Crystal; Space group; System; Theory; Remark; Result
Co2SiGe2; P-3m1; on the lattice of Co2GaGe2; DFT-PBEsol; -; electronic density of states near the Fermi level (within about 0.2 eV) 0.565 states/eV per atom
TaTi5C3; R3; -; DFT (r2SCAN); -; electronic density of states near the Fermi level (within about 0.2 eV) 0.888 states/eV per atom
La3In2Ga; P-3m1, trigonal; +0.75% uniaxial deformation along [11-20]; r2SCAN+D3(BJ); -; "electronic density of states near the Fermi level (within about 0.2 eV) 0.484 states/eV per atom; strain-induced change in total energy 0.301 meV atom⁻¹; uniaxial stress (tension positive) 0.454 GPa"
CoSi; Pnma, orthorhombic; (001) in-plane biaxial strain of +2.4%; DFT (r2SCAN); -; "electronic density of states near the Fermi level (within about 0.2 eV) 0.613 states/eV per atom; strain-induced change in total energy 14.54 meV atom⁻¹; average in-plane normal stress (+ tensile, − compressive) 8.152 GPa"
SrAl; Pm-3m, cubic; -; TM; doubtful; "electronic density of states near the Fermi level (within about 0.2 eV) 0.610 states/eV per atom; Fermi-surface average of v_F 6.665 10⁵ m/s"
AgAuSn2; P4/mmm; -; DFT-PBEsol; -; "electronic density of states near the Fermi level (within about 0.2 eV) 0.445 states/eV per atom; G_VRH 4.64 GPa; Hill Young's modulus E_H 13.65 GPa; C11 82.85 GPa; C12 79.28 GPa; C13 80.74 GPa"
MoPt; Amm2, orthorhombic; -; DFT (r2SCAN); -; electronic density of states near the Fermi level (within about 0.2 eV) 0.665 states/eV per atom
α-Ti; P6_3/mmc, hexagonal; uniaxial ε_[1-100] = -2.4%, ε_⊥ = 0; vdW-DF3-opt2; -; "electronic density of states near the Fermi level (within about 0.2 eV) 1.136 states/eV per atom; Fermi-surface average of v_F 2.693 10⁵ m/s; strain-induced change in total energy 6.197 meV atom⁻¹; uniaxial stress (tension positive) -4.689 GPa"